crystal & system & method & remark & result \\
\hline
α-cristobalite SiO$_{2}$(101) slab terminated by 4.9 single Si–OH groups per nm² of surface & etch step (*CH2)2(*O)SiF + HCl(g) → (*CH2)2SiClF + *OH (HCl breaking the Si-O back bond; CH2 in place of two of the site's O neighbours), lateral cell size: 1.63 nm² & r2SCAN+rVV10 & charges from the smooth valence density & total Bader charge of the atoms that came from the gas (with the products adsorbed) -0.08 e \\
bare β-Si3N4(0001) & reaction MeOH → OMe* + H* (dissociative adsorption), computational cell spanning 1.50 nm^2 & r2SCAN+rVV10 & charges from the smooth valence density & total Bader charge of the atoms that came from the gas (with the products adsorbed) -0.29 e \\
uncovered AlN (10$\bar{1}$0) crystal face & etch step *NH + HBr(g) → Br (on 1 Al) + *NH-H (HBr splitting its H-Br bond; once the site has reacted with 1 HBr), lateral cell size: 0.93 nm² & r2SCAN+rVV10 & charges from the smooth valence density & total Bader charge of the atoms that came from the gas (at the transition state) -0.12 e; total Bader charge of the atoms that came from the gas (with the products adsorbed) -0.33 e \\
monolayer MoS2, with one top S in 16 missing & etch step SOCl2(g) → Cl (on 3 Mo) + SOCl (near the surface, with no covalent bond to it) (SOCl2 breaking its S-Cl bond), lateral cell size: 1.40 nm² & r2SCAN+rVV10 & the path was followed in a higher electronic state; charges from the smooth valence density & total Bader charge of the atoms that came from the gas (with the products adsorbed) -0.61 e \\
anatase TiO$_{2}$ (101) surface without adsorbates & etch step SF4(g) → F (on 1 Ti) + SF3 (on 1 O) (SF4 breaking its S-F bond), lateral cell size: 1.16 nm² & r2SCAN+rVV10 & charges from the smooth valence density & total Bader charge of the atoms that came from the gas (with the products adsorbed) -0.08 e \\
fluorinated rutile GeO2(110), with 5.6 terminal F and 5.6 bridging F per nm² & etch step *GeF2 + HF(g) → *GeF2-F + H (on 1 O) (HF splitting its H-F bond), at a site with one Ge that starts bonded to O at 1.84, O at 1.84, O at 1.86, O at 1.86, F at 1.92 and F at 1.92 Å, 1.07 nm² cell & r2SCAN+rVV10 & other bonds change too; sensitive to the slab's thickness; charges from the smooth valence density & total Bader charge of the atoms that came from the gas (at the transition state) 0.04 e \\
pristine GaP(110) & reaction Ga(CH3)3(g) → Ga(CH3)2* + CH3* (dissociative adsorption; Ga(CH3)2 goes to the P atom and CH3 to the Ga atom) at two bonded surface atoms (bare Ga and bare P), computational cell spanning 1.25 nm^2 & r2SCAN+rVV10 & charges from the smooth valence density & total Bader charge of the atoms that came from the gas (with the products adsorbed) 0.03 e \\
fluorinated cubic bixbyite Y$_{2}$O$_{3}$(111) (bridging F: 3.1 nm⁻²) & etch step HCl(g) → Cl (on 3 Y) + H (on 1 O) (HCl splitting its H-Cl bond, starting over Y and O), lateral cell size: 1.94 nm² & r2SCAN+rVV10 & charges from the smooth valence density & total Bader charge of the atoms that came from the gas (with the products adsorbed) -0.17 e \\
adsorbate-free monoclinic ZrO$_{2}$($\bar{1}$11) & etch step CF3I(g) → CF3 (on 1 O and 1 Zr) + I (on 2 Zr) (CF3I breaking its C-I bond), lateral cell size: 1.33 nm² & r2SCAN+rVV10 & charges from the smooth valence density & total Bader charge of the atoms that came from the gas (at the transition state) -0.23 e; total Bader charge of the atoms that came from the gas (with the products adsorbed) -0.08 e \\
bare (0001)-oriented α-Al$_{2}$O$_{3}$ surface & etch step F2(g) → F (on 1 Al) + F (on 1 O) (F2 breaking its F-F bond), lateral cell size: 1.37 nm² & r2SCAN+rVV10 & charges from the smooth valence density & total Bader charge of the atoms that came from the gas (with the products adsorbed) -1.04 e \\
pristine InP(110) & reaction SiH4(g) → SiH3* + H* (dissociative adsorption; SiH3 goes to the P atom and H to the In atom) at two top atoms that surface each other across a trough (bare In and bare P), computational cell spanning 1.47 nm^2 & r2SCAN+rVV10 & charges from the smooth valence density & total Bader charge of the atoms that came from the gas (at the transition state) 0.11 e; total Bader charge of the atoms that came from the gas (with the products adsorbed) 0.22 e \\
bare wurtzite ZnO(10-10) & etch step COF2(g) → COF (on 1 O and 1 Zn) + F (on 2 Zn) (COF2 breaking its C-F bond), 1.34 nm² cell & r2SCAN+rVV10 & charges from the smooth valence density & total Bader charge of the atoms that came from the gas (with the products adsorbed) -0.21 e \\
pristine rutile SnO$_{2}$(110) & etch step HBr(g) → Br (on 1 Sn) + H (on 1 O) (HBr splitting its H-Br bond, starting over Sn and O), lateral cell size: 1.29 nm² & r2SCAN+rVV10 & sensitive to the slab's thickness; charges from the smooth valence density & total Bader charge of the atoms that came from the gas (with the products adsorbed) 0.13 e \\
bare amorphous InGaZnO4 & etch step *GaBr2 + HBr(g) → *GaBr2-Br + H (on 1 Br) (HBr splitting its H-Br bond; once the site has reacted with 2 HBr), at a site with one Ga that starts bonded to O at 1.86, O at 1.96, O at 2.01, O at 2.03 and Br at 2.36 Å, 1.16 nm² cell & r2SCAN+rVV10 & one patch of a glass that a learned potential made; the path only exchanges a proton, and ends with the molecule whole; the reference surface relaxed to a lower form; the site starts with other ligands than the equation's; charges from the smooth valence density & total Bader charge of the atoms that came from the gas (at the transition state) -0.07 e \\
bare GaN(10-10) & etch step COF2(g) → COF (on 1 Ga and 1 N) + F (on 1 Ga) (COF2 breaking its C-F bond), 0.99 nm² cell & r2SCAN+rVV10 & charges from the smooth valence density & total Bader charge of the atoms that came from the gas (with the products adsorbed) -0.47 e \\
unterminated amorphous HfO$_{2}$ & reaction HfCl4 → HfCl3* + Cl* (dissociative adsorption), computational cell spanning 1.19 nm^2 & r2SCAN+rVV10 & one patch of a glass that a learned potential made; charges from the smooth valence density & total Bader charge of the atoms that came from the gas (at the transition state) -0.10 e; total Bader charge of the atoms that came from the gas (with the products adsorbed) -0.12 e \\
bare bixbyite In2O3(111) & etch step F2(g) → F (on 1 In and 1 O) + F (on 2 In) (F2 breaking its F-F bond), 1.78 nm² cell & r2SCAN+rVV10 & charges from the smooth valence density & total Bader charge of the atoms that came from the gas (with the products adsorbed) -1.07 e \\
OH-covered 4H-SiC(0001) (one OH on each outermost Si) & etch step (*C)3Si(OH) + HF(g) → (*C)2SiF(OH) + *CH (HF breaking the Si-C back bond), lateral cell size: 0.98 nm² & r2SCAN+rVV10 & on the hexagonally stacked one of this polytype's two terraces; charges from the smooth valence density & total Bader charge of the atoms that came from the gas (at the transition state) -0.24 e; total Bader charge of the atoms that came from the gas (with the products adsorbed) -0.96 e \\